Calculated properties

| crystal | space group | case | method | mean transverse strain [%] |
|---|---|---|---|---|
| Ca2BiBr | R-3m | +1% uniaxial strain along [0001] | HSE | -0.206 |
| tetragonal Ga2SiTe | No. 122 | uniaxially strained by +2% along [001] | r²SCAN | -0.582 |